First-principles data

Calculations on the initial uptake of bis(ethylcyclopentadienyl)ruthenium after the inhibitor aniline (100 Pa; a layer with a one-molecule gap in each cell wherever it stays) on bare Ru(0001) versus methylated amorphous SiO2 (a model of SiOCH), with 2.8 Si-CH3 and 1.4 OH per nm² (precursor at 10 Pa) with transition-state theory on rev-vdW-DF2//r²SCAN+rVV10 (no better than guessing on published processes) (remark: this method missed its lab check on sticking probabilities; first steps on ideal surfaces, not a film's selectivity; one patch of a glass that a learned potential made; the slab may have a lower form; this approach missed its lab check on selectivity; uptake on Ru(0001) may be too high; uptake on SiOCH is rough) yield a log10 of the ratio of the uptake rate on Ru(0001) to that on SiOCH at 250 °C of 17.8 and a log10 of the ratio of the uptake rate on Ru(0001) to that on SiOCH at 350 °C of 15.0.